DFT results

Within DD-PBE0 on HSE06 geometries, the Y–Cu complex (Y_{Hf}–Cu_{i}) in baddeleyite-type HfO2 (charge +1, spin 1/2, about C1 symmetry, nucleus: Hf with 7 O at 2.05 to 2.20 Å and 1 Cu at 2.55 Å, 2.55 Å from the atom with the most spin) (remark: hardly checked against measurements for such a metal; the isotropic part lacks core polarization) is found to have an isotropic ¹⁷⁷Hf hyperfine coupling a of -5.46 MHz and an axial ¹⁷⁷Hf hyperfine coupling b (A∥ = a + 2b) of -0.30 MHz.